{"formula": "Ti3Hf3S2Se10", "sg": "Cm", "xc": "SevenNet-l3i5 (machine-learned potential)", "remark": "doubtful: it includes the strain energy of another functional's geometry", "formation energy [eV/atom]": -1.24}